Calculated properties

LiTaOF4 (Pnma) | at 0 K, the Pockels tensor | largest clamped Pockels coefficient r 0.00 pm/V | largest clamped n³r over the permittivity along the field 0.00 pm/V | clamped n³r in the best direction 0.0 pm/V
silver orthovanadate (R3c) | at 0 K, r²SCAN | largest clamped Pockels coefficient r 8.03 pm/V | clamped n³r in the best direction 108.2 pm/V | largest clamped n³r over the permittivity along the field 6.30 pm/V